* Al8Mo3 (C2/m), cell with β = 101°: PBEsol (remark: not checked against measurements) E_f(Schottky) per formula unit, defects at infinite separation 21.84 eV, antisite pair formation energy (non-interacting defects) 3.53 eV, EFP(Al) for a non-interacting vacancy and interstitial 5.92 eV, EFP(Mo) for a non-interacting vacancy and interstitial 7.24 eV
* TiSi (Pnma): PBEsol (remark: not checked against measurements) E_f(Schottky) per formula unit, defects at infinite separation 4.77 eV, antisite pair formation energy (non-interacting defects) 6.70 eV, EFP(Ti) for a non-interacting vacancy and interstitial 8.21 eV, EFP(Si) for a non-interacting vacancy and interstitial 6.55 eV
* ZrSi (Cmcm, No. 63): PBEsol (remark: not checked against measurements) E_f(Schottky) per formula unit, defects at infinite separation 4.88 eV, antisite pair formation energy (non-interacting defects) 8.11 eV, EFP(Zr) for a non-interacting vacancy and interstitial 11.36 eV, EFP(Si) for a non-interacting vacancy and interstitial 6.87 eV
* CoSi (P213): RPBE (remark: not checked against measurements) E_f(Schottky) per formula unit, defects at infinite separation 2.68 eV, antisite pair formation energy (non-interacting defects) 4.82 eV, EFP(Co) for a non-interacting vacancy and interstitial 5.20 eV, EFP(Si) for a non-interacting vacancy and interstitial 7.88 eV
* Al2Ti (Cmmm, No. 65), with lattice parameters ordered a < b: PBEsol (remark: not checked against measurements) E_f(Schottky) per formula unit, defects at infinite separation 4.96 eV, antisite pair formation energy (non-interacting defects) 2.23 eV, EFP(Al) for a non-interacting vacancy and interstitial 5.68 eV, EFP(Ti) for a non-interacting vacancy and interstitial 5.65 eV
* VSi2 (P6222, No. 180): PBEsol (remark: not checked against measurements) E_f(Schottky) per formula unit, defects at infinite separation 6.53 eV, antisite pair formation energy (non-interacting defects) 5.35 eV, EFP(V) for a non-interacting vacancy and interstitial 7.69 eV, EFP(Si) for a non-interacting vacancy and interstitial 6.86 eV
* Al2Y (Fd-3m, No. 227): r2SCAN (remark: not checked against measurements) E_f(Schottky) per formula unit, defects at infinite separation 5.16 eV, antisite pair formation energy (non-interacting defects) 3.89 eV, EFP(Al) for a non-interacting vacancy and interstitial 5.61 eV, EFP(Y) for a non-interacting vacancy and interstitial 8.09 eV
* HfSi2 (Cmcm): RPBE (remark: not checked against measurements) E_f(Schottky) per formula unit, defects at infinite separation 1.70 eV, antisite pair formation energy (non-interacting defects) 4.53 eV, EFP(Hf) for a non-interacting vacancy and interstitial 6.32 eV, EFP(Si) for a non-interacting vacancy and interstitial 3.87 eV